Computed values

Calculations on rhodium on the zinc site in zinc oxide (charge 0, spin 3/2, about C3v symmetry, nucleus: Zn with 4 O at 1.96 to 1.98 Å, 3.27 Å from the atom with the most spin, mean of 6 alike) with PBEsol on HSE06 geometries (remark: the isotropic part lacks core polarization) yield an isotropic ⁶⁷Zn hyperfine coupling a of -0.10 MHz and an axial ⁶⁷Zn hyperfine coupling b (A∥ = a + 2b) of -0.29 MHz.